{"formula": "Ba1 Ir1 Si3", "sg": "#107", "case": "compare: mixture", "xc": "RPBE against the same mixture relaxed again", "energy in RPBE above the mixture of its competing phases [meV per atom]": 42}
{"formula": "Ba1 Cu18 La1 Mg4", "sg": "#187", "case": "compare: mixture", "xc": "RPBE against the same mixture relaxed again", "energy in RPBE above the mixture of its competing phases [meV per atom]": 18}
{"formula": "C5 Ti1 W4", "sg": "#194", "case": "compare: mixture", "xc": "RPBE against the same mixture relaxed again", "energy in RPBE above the mixture of its competing phases [meV per atom]": -3}
{"formula": "antiperovskite La3AlC", "case": "compare: mixture", "xc": "RPBE against the same mixture", "energy in RPBE above the mixture of its competing phases [meV per atom]": 41}
{"formula": "Ge4 Mo7 Si12 Ta1", "sg": "#123", "case": "compare: mixture", "xc": "RPBE against the same mixture relaxed again", "energy in RPBE above the mixture of its competing phases [meV per atom]": 30}
{"formula": "Li1 Te5 Y1", "sg": "#63", "case": "compare: mixture", "xc": "RPBE against the same mixture relaxed again", "energy in RPBE above the mixture of its competing phases [meV per atom]": 26}
{"formula": "Ni1 Ta1", "sg": "#129", "case": "compare: mixture", "xc": "RPBE against the same mixture relaxed again", "energy in RPBE above the mixture of its competing phases [meV per atom]": 29}
{"formula": "N11 Zr9", "sg": "#10", "case": "compare: mixture", "xc": "RPBE against the same mixture relaxed again", "energy in RPBE above the mixture of its competing phases [meV per atom]": 72}